Calculated properties

crystal	symmetry	case	method	remark	result
gaseous MoMe5⁻	-	triplet, anion of: pentamethylmolybdenum	ωB97X-D3(BJ)	-	Hirshfeld atomic charge of Mo 0.58 e; least positive methyl ligand charge (Hirshfeld) -0.41 e; most positive Hirshfeld ligand charge q(CH3) -0.25 e; spin population (Hirshfeld) of the molybdenum atom 1.77; lowest methyl ligand spin population (Hirshfeld) 0.03; highest Hirshfeld spin density on any one methyl ligand 0.07
CH2CC adsorbed on Mo(321)	-	-	rev-vdW-DF2	this method missed its lab check	formation energy referenced to gas-phase CH4 and H2 2.09 eV
pristine W(110)	-	reaction Ru(EtCp)2 → Ru(EtCp)* + EtCp* (Ru(EtCp)2 = bis(ethylcyclopentadienyl)ruthenium) at a full inhibitor layer of butanal (bound by butanal → C4H7O* + ½ H2; 4.0 per nm²), 1.48 nm² periodic slab, gas held at 10 Pa	transition-state theory on rev-vdW-DF2//r2SCAN+rVV10	not checked against measurements; from a constrained structure, not a true saddle; the inhibitors move aside, over an unknown barrier; with estimated vibrations	log10[k(250 °C)/s⁻¹] for the adsorbed precursor state reacting -40.6
OH-terminated amorphous HfO2 (6.7 OH nm⁻²)	-	reaction [C2H5O]* + HfCl4 → Cl* + [C2H5O]HfCl3 at a full inhibitor layer of ethanol (bound by EtOH + OH* → C2H5O* + H2O; 5.9 per nm²), 1.19 nm² periodic slab, gas held at 10 Pa	transition-state theory on HSE06-D3(BJ)//r2SCAN+rVV10	not checked against measurements; in the adsorbed product the ligand only bridges to the surface; one patch of a glass that a learned potential made; with estimated vibrations	Arrhenius activation energy for product desorption into the gas phase at 250 °C 0.93 eV; lg(k_des/s⁻¹) for gaseous product desorption, T = 250 °C 11.1
Si3N4(0001) (β phase, NH2: 6.0 nm⁻², NH: 6.0 nm⁻²)	-	C atom (in C5HF6O2, which has no bond to the surface; bonded to H and 2 C) of reacted hexafluoroacetylacetone (enol) (split into C5HF6O2 (with no bond to the surface) and H (on N)), areal coverage of 0.67 per square nanometer	r2SCAN on r2SCAN+rVV10 geometries	other products may be lower	initial-state Bader charge of C (no core hole) 0.03 e; Bader charge on C in the core-hole state, including the charge of the hole -1.23 e; Bader electrons gained by the adsorbate upon core-hole creation (overestimates the charge transfer) 0.08
gas-phase reaction e + RuCl3Br → RuCl3 + Br⁺ + 2e	-	-	CCSD(T)//ωB97X-D3(BJ)	not checked against measurements; some of this molecule's thresholds have a large triples correction; a ground state's spin is unsure	thermodynamic energy threshold E_thr at 0 K 13.61 eV
low-density amorphous structure of InGaZnO4 at 5.53 grams per cubic centimetre	-	In atom (neighbours O at 2.08, 2.13, 2.13, 2.22 and 2.39 Å; nearest metal Zn at 3.13 Å; 2.81 Å from the defect) at an O vacancy holding one H (charge 0; as H on metal; the missing O was bonded to 3 In and 1 Ga; nearest metals In at 1.9 Å, Zn at 2.1 Å, In at 2.3 Å, Ga at 3.0 Å and Ga at 3.5 Å)	HSE06 on r2SCAN geometries	not checked against measurements; a learned potential made the glass; this method's Ga and In couplings were 30 to 70% too small in two measured radicals; the isotropic part lacks core polarization; this form is never the stable one in HSE06	Fermi contact term for ¹¹⁵In 299 MHz; ¹¹⁵In hyperfine interaction along the principal axis of weakest coupling 292 MHz; principal hyperfine parameter A_ii of ¹¹⁵In (second largest in magnitude) 293 MHz; ¹¹⁵In A-tensor principal value (largest by absolute value) 313 MHz
vacuum-separated ZrO2 (011) slab containing 8 cation planes and constructed from the non-centrosymmetric orthorhombic structure (space group Pca2_1)	-	P_s along c, 1 × (F⁻ on the + face, H⁺ on the − face) adsorbed per cell of area 38 Å²	r2SCAN+rVV10	not checked against measurements	effective coordination number in cation layer 1, counted from the positively polarized surface 5.5; effective coordination number in cation layer 2, counted from the positively polarized surface 6.5; effective coordination number in cation layer 3, counted from the positively polarized surface 6.8; effective coordination number in cation layer 4, counted from the positively polarized surface 6.7; effective coordination number in cation layer 5, counted from the positively polarized surface 6.7; effective coordination number in cation layer 6, counted from the positively polarized surface 6.7
GeS2 (amorphous)	-	reaction S-S + HF → S-F + H-S of one molecule with one S-S bond, at one 2.05 Å bond picked for a low transition state and as typical, with the attacked S bonded to 1 S and 1 Ge, and the leaving S to 1 S and 1 Ge at an angle of 100° to the bond	r2SCAN+rVV10	a learned potential made the glass; the highest of 2 saddles; a higher saddle may lie on the way	calculated zone-center band gap of the transition-state supercell 1.29 eV
cyclo[CH(Si)CHCHCHCH] adsorbed on Si-terminated ZrSi2(021) (axes c < a < b)	-	-	rev-vdW-DF2	this method missed its lab check	energy of formation from SiH4(g), CH4(g) and H2(g) 4.77 eV
low quartz (SiO2)	-	Ge-F pair (Ge_Si–F_i), charge 0, spin 1/2, about C1 symmetry, nucleus: F with 1 Ge at 1.82 Å and 1 O at 2.02 Å, part of the defect, 2.02 Å from the atom with the most spin	DFT-HSE06	HSE06, which gave the structure, may spread the hole too far; in a test radical the isotropic part was over 25% off the all-electron value	smallest-magnitude principal value of the ¹⁹F hyperfine tensor -174 MHz; intermediate-magnitude principal value of the ¹⁹F hyperfine tensor -179 MHz; principal fluorine-19 hyperfine coupling of greatest magnitude 1230 MHz; A_FC^core(¹⁹F) -333 MHz
otherwise H-covered Si(001)-2×1 under −3.0% in-plane strain	-	reaction Cl* + H* → HCl(g) (recombinative desorption) with one atom from each of two neighbouring top atoms that aren't dimerised (SiH-Cl and SiH-H), in-plane supercell area 2.22 nm²	rev-vdW-DF2//r2SCAN+rVV10	not checked against measurements	reaction energy to the separated products 0.80 eV; pre-desorption reaction energy (to adsorbed products) 0.68 eV; energy needed to release the adsorbed product into the gas phase 0.12 eV
fcc Ir(111) with one surface Ir vacancy per cell	-	in-plane cell area 102 Å²	DFT-r2SCAN	not checked against measurements	fraction of reflected electrons with conserved in-plane wavevector 0.61; fraction of electrons reflected into a different band 0.44
WC	#187	randomly distributed substitutional Si on W sites, 6% of W sites, equivalent to 2.9 per 100 total lattice sites	DFT-PBEsol	-	rms displacement u_rms of atoms from their lattice sites 0.03 Å; largest principal strain against the perfect crystal at equal volume (in any cell, uncertain by up to 2 points) 0.1 %
gas-phase reaction BiMe3 + HF → BiMe2F + CH4	-	-	transition-state theory on PBE0-D3(BJ)	not checked against measurements; the barrier from the reactants' complex may be much higher	log10 of the pseudo-first-order rate constant in s⁻¹ at 100 Pa of co-reactant and 200 °C -6.9; log10 of the pseudo-first-order rate constant in s⁻¹ at 100 Pa of co-reactant and 300 °C -5.1; log10 of the pseudo-first-order rate constant in s⁻¹ at 100 Pa of co-reactant and 400 °C -3.8
the gas-phase reaction SnH2 → SnH + H	-	-	a collision-limit estimate on CCSD(T)//PBE0-D3(BJ)	not checked against measurements; spin-orbit coupling is treated only roughly	upper-limit estimate of log10(k_∞ / s⁻¹) at T = 200 °C -12.1; upper-limit estimate of log10(k_∞ / s⁻¹) at T = 300 °C -7.3; upper-limit estimate of log10(k_∞ / s⁻¹) at T = 400 °C -3.8
shorted FeCAP made of (111)-oriented Pca21 Hf0.5Zr0.5O2 and Ru(0001) electrodes	-	6 cation planes thick, ordered alloy, hcp Ru strained to fit the film, abrupt single-domain model, polarization counted from cubic fluorite, with 1/2 O removed for each outermost cation at its top interface, polarized away from the top interface	PBEsol with a finer k-mesh on r2SCAN+rVV10 geometries	the same calculation in HSE06 missed its lab check	φ_Bn at the interface where P points from the electrode into the film 1.35 eV; conduction-band offset from the electrode Fermi level (P toward the interface) 1.71 eV; φ_Bp at the interface where P points from the electrode into the film 2.65 eV; Φ_p (P pointing toward the interface) 2.29 eV
reaction TaF5(g) + 5 AlCl3(g) + 5/2 H2(g) → Ta(s) + 5 AlCl2F(g) + 5 HCl(g)	-	-	RPBE//rev-vdW-DF2	this method missed its lab check, putting depositions too far uphill	reaction energy without zero-point or thermal corrections 4.17 eV; ΔG at 200 °C with each gas at 1 bar 2.89 eV; ΔG at 300 °C with each gas at 1 bar 2.62 eV; ΔG at 400 °C with each gas at 1 bar 2.35 eV
TiAl	P4/mmm	free-standing 1.02 nm thick (001) film, indices of the four-atom cell, 5 atomic layers, both faces Al-terminated	DFT-r2SCAN	-	electronic density of states at the Fermi energy, N(E_F) 0.826 states/(eV atom)
amorphous In-Zn-O with In:Zn = 1:1	-	Zn atom (bonded to 5 O at 1.98 to 2.32 Å), defect-free, melt-quenched sample 1	LAK on r2SCAN geometries	such values missed their lab check; a learned potential made the glass	⁶⁷Zn NQCC (C_Q) 35.2 MHz
bare Ru(0001)	-	surface Ru atom (bonded to 9 Ru, and to Mo of the adsorbate; level with the adsorbate-free surface's top heavy atom) beside reacted MoOCl4 (split into ClMoO (on Ru) and 3 × Cl (on Ru)), coverage 0.99 per nm²	r2SCAN on r2SCAN+rVV10 geometries	other products may be lower	initial-state Bader charge of Ru (no core hole) -0.16 e; Bader charge on Ru in the core-hole state, including the charge of the hole -0.45 e
H-elimination step cyclo[C(CH)CHCHCHCH]* → cyclo[C(C)CHCHCHCH]* + H* on an Rh(211) slab	-	-	harmonic transition-state theory on r2SCAN+rVV10//rev-vdW-DF2	the same calculation in rev-vdW-DF2 missed its lab check on barriers; the slab's lower magnetic state isn't used	log10 of the forward rate constant in s⁻¹ at 200 °C 11.8; log10 of the forward rate constant in s⁻¹ at 300 °C 12.0; log10 of the forward rate constant in s⁻¹ at 400 °C 12.2; base-10 logarithm of the per-site reverse rate constant in s⁻¹ at 300 °C and unit coverages 7.2
bare TiN(100)	-	reaction [C4H9S]* + Mo(C6H6)2 → [C4H9S]Mo(C6H6)* + C6H6 at a full inhibitor layer of butanethiol (bound by BuSH → C4H9S* + ½ H2; 5.6 per nm²), 1.78 nm² cell, gas at 10 Pa	transition-state theory on rev-vdW-DF2//r2SCAN+rVV10	not checked against measurements; from a constrained structure, not a true saddle; its electronic state is in doubt; the reference layer relaxed to a lower form; with estimated vibrations	Arrhenius activation energy of the reaction from the adsorbed state at 250 °C 5.93 eV; log10[k(250 °C)/s⁻¹] for the adsorbed precursor state reacting -44.4
gaseous MoCl4(PMe3)2	-	name: tetrachlorobis(trimethylphosphine)molybdenum	B2GP-PLYP-D3(BJ)//ωB97X-D3(BJ)	not checked against measurements	vertical ionization energy 7.49 eV; first adiabatic ionization energy 6.99 eV; vertical EA 2.29 eV; adiabatic electron affinity 2.62 eV; anion vertical detachment energy 2.83 eV